Within DFT (r2SCAN), Si5Ge6C in P3m1 is found to have a V/N of 20 Å3/atom.

MgHg2Te3 in P-3m1 was studied in r2SCAN+rVV10, where its V/N equals 27 Å3/atom.

Within hybrid DFT (HSE06), Ti5Ru3 in P4/mmm is found to have a V/N of 15 Å3/atom.

Within r2SCAN+rVV10, HfSnPt2Se8 in P2/m is found to have a V/N of 24 Å3/atom.

Within HISS, Ag2CdPbS3Te in Cm is found to have a V/N of 27 Å3/atom.

Within PET-OMat-S (machine-learned potential), lanthanum fluoroselenide in P6_3/mmc (biaxially strained by +2% in the (0001) plane) is found to have a V/N of 22 Å3/atom.

Cd2Zn3Se3Te2 in R3m (at 2 GPa) was studied in SOGGA, where its V/N equals 26 Å3/atom.

Zr2SiC in P6_3/mmc was studied in DFT (PBEsol), where its V/N equals 16 Å3/atom.